| formula | space group | theory | result |
|---|---|---|---|
| Na2Mg2Fe2(SO4)3(SeO4)3 | R3 | r2SCAN+U | volume 13.4 Å³ per atom |
| Y2Ni4ZnSn3 | P-4m2 | r2SCAN meta-GGA | states at the Fermi level per eV per atom of its element (Y 4d) 0.82; states at the Fermi level per eV per atom of its element (Ni 3d) 0.65; states at the Fermi level per eV per atom of its element (Zn 3d) 0.014; states at the Fermi level per eV per atom of its element (Sn 5s) 0.037; states at the Fermi level per eV per atom of its element (Sn 5p) 0.41 |
| CaCdCl4 | P2/m | r2SCAN+rVV10 | mean Bader charge (Ca) 1.59 e; mean Bader charge (Cd) 1.22 e; mean Bader charge (Cl) -0.70 e |
| LaYAg | I4mm | r2SCAN meta-GGA | states at the Fermi level per eV per atom of its element (La 5d) 0.98; states at the Fermi level per eV per atom of its element (La 4f) 0.10; states at the Fermi level per eV per atom of its element (Y 4d) 0.84; states at the Fermi level per eV per atom of its element (Ag 4d) 0.053 |